{"formula": "ZrCl₄/GaN(101̄0)-(OH,H) with one OH on every top Ga and one H on every top N", "case": "molecular adsorption, coverage 1.01 nm⁻²", "xc": "r2SCAN+rVV10", "min. d(Zr–O), adsorbate Zr to surface O [angstrom]": 2.25, "shortest H-bond distance r(H···Cl), surface N-H donor [angstrom]": 2.52, "largest adsorption-induced change in Zr-Cl bond length [angstrom]": 0.210}